Simulation summary

| Compound | Space group | Theory | Shear modulus of elasticity [GPa] | Elastic modulus (E) [GPa] | Negative ratio of transverse to axial strain | Density [g cm⁻³] | Bulk modulus (K) [GPa] | Universal elastic anisotropy index | lab value |
|---|---|---|---|---|---|---|---|---|---|
| Mn6Ga5Al intermetallic | Cmmm | DFT-r2SCAN | 68.8 | 168 | 0.22 | 6.93 | 101 | 0.44 | - |
| La4Co3 intermetallic | R-3m | DFT-r2SCAN | 20.1 | 52.2 | 0.30 | 6.93 | 43.9 | 2.7 | - |
| Zr2RhPt intermetallic | Amm2 | DFT-r2SCAN | 43.1 | 119 | 0.38 | 10.7 | 169 | 0.97 | - |
| K3SiTe3 | C2/m | r²SCAN+rVV10 | 10.6 | 26.4 | 0.25 | 3.43 | 17.3 | 0.64 | density = 3.36 g/cm³ (monoclinic, directly measured) |